Simulation summary

- Rh4CuNiAl6 (C2/m, No. 12): PBEsol shear modulus (Hill average) 70.90 GPa, Young's modulus (Hill average) 188.9 GPa, highest zone-centre vibration of the computed cell 367.4 cm⁻¹, energy of mixing from Rh2CuAl3 and Rh2NiAl3 in the Cmmm structure 1.855 meV/atom, Poisson's ratio (Hill average) 0.332, longitudinal speed of sound in a polycrystal 6.160 km/s
- TaMoO4 (I4_1md, No. 109), (100) surface plane, slab thickness = 10.3 Å: SCAN work function 4.28 eV
- Cs2OsO4 (I-42m, No. 121): HSE06 density 4.169 g/cm³, mean distance to the nearest neighbour 2.130 Å, lattice constant a 6.887 Å, lattice constant c 8.732 Å, mean distance from Cs to its 4 nearest neighbours 3.010 Å
- ReSi11N16 (P1, No. 1): LDA (remark: doubtful) theoretical widest gap near the Fermi level 1.659 eV
- Mo2STe3 (C2/m, No. 12), two-dimensional structure, 2 monolayers: HSE06 theoretical smallest direct gap 1.491 eV
- LaIrSiN (P4/nmm), C substituting for N, 1 in 8: r2SCAN substitution energy 2.39 eV
- Fr2GeP2 (Ibam, No. 72), V_P (q = 0) center, 30-atom cell, chemical potentials of the pure elements: HSE06 defect formation energy 1.83 eV
- Zr4AuGaN2 (P-6m2, No. 187), (11-20) surface plane, slab thickness = 4.9 Å: PET-OMAD-S (machine-learned potential) surface energy 1.84 J/m2